crystal  system  functional  remark  out-of-plane IR intensity per cell [km/mol]
α-cristobalite SiO₂(101) surface with 4.9 single silanol groups per nm²  band of the rock of CH3 bonded to O (4 modes per cell) at the reacting site after the step O-Hf(OMe)3* + H2O → O-Hf(OH)(OMe)2* + MeOH (earlier: Hf(OMe)4 monomer binds at O-H and loses OMe as MeOH), computational cell 1.6 nm² in area  r²SCAN+rVV10  not checked against measurements; the product may have lower forms  6.1